First-principles data

crystal; symmetry; theory; remark; calculated band gap [eV]; experiment
Na3Er4Pd24GaO32; Im-3; DFT-HSE06; 4f levels left out; 0.52; -
NiPS3; C2/m; DFT-HSE06; -; 2.94; band gap 1.6 eV (monoclinic, approximate)